| Compound | Space group | Theory | Result |
|---|---|---|---|
| Ti3Mo | Cmcm | r²SCAN, from the optical spectrum | Drude plasma energy ħω_p 3.63 eV |
| Pr2Rh2Cu | Cmce | PBEsol | incompressibility 109 GPa |
| Cu2Ga2Se3S | C2 | AMSET without the carriers' screening of phonons (r²SCAN's bands fitted to HSE06's, with spin-orbit coupling) | μ_n from AMSET at 600 K and 10¹⁹ electrons/cm³ 185 cm² V⁻¹ s⁻¹ |
| KIn2Sb2 | C2/m | r²SCAN+rVV10 | net spin moment 0.0 μB/atom |